* gaseous SiHMe(OEt), name: ethoxohydrido(methyl)silicon: ωB97X-D3(BJ) Hirshfeld spin population on the methyl ligand 0.09, Hirshfeld spin population on the ethoxo ligand 0.10
* gaseous Ru(EtCp)Me(CO)⁺, doublet, cation of: carbonyl(ethylcyclopentadienyl)(methyl)ruthenium: ωB97X-D3(BJ) Hirshfeld spin population on the methyl ligand 0.08, Hirshfeld spin population on the carbonyl ligand 0.04
* gaseous RuCpMe(CO)⁻, doublet, anion of: carbonyl(cyclopentadienyl)(methyl)ruthenium: ωB97X-D3(BJ) Hirshfeld spin population on the methyl ligand 0.04, Hirshfeld spin population on the carbonyl ligand 0.05
* gaseous MoCpMe(CO)⁻, doublet, anion of: carbonyl(cyclopentadienyl)(methyl)molybdenum: ωB97X-D3(BJ) Hirshfeld spin population on the methyl ligand 0.02, Hirshfeld spin population on the carbonyl ligand -0.01